Computed values

Formula  Symmetry  Functional  Remark  Energy of mixing ΔE_mix (reference states: SiC and NbC, both in space group P63mc) [meV per atom]
orthorhombic C3NbSi2  Cmc21  MACE-MPA-0 (machine-learned potential)  doubtful: the cell and its end members may not have kept one structure  361.0